compound, system, method, Ga Bader charge averaged over 2 atoms located 2.6 Å from the center of the defect [e], Bader charge on a single Ga atom at 2.8 Å from the defect centre [e], P Bader charge averaged over 3 atoms located 3.2 Å from the center of the defect [e], P Bader charge averaged over 6 atoms located 3.9 Å from the center of the defect [e], Ga Bader charge averaged over 2 atoms located 4.2 Å from the center of the defect [e], P Bader charge averaged over 2 atoms located 4.4 Å from the center of the defect [e]
GaP, "Cd–vacancy defect pair (CdGa–VP), in the q = 0 charge state", r²SCAN, 0.61, 0.66, -0.78, -0.78, 0.79, -0.79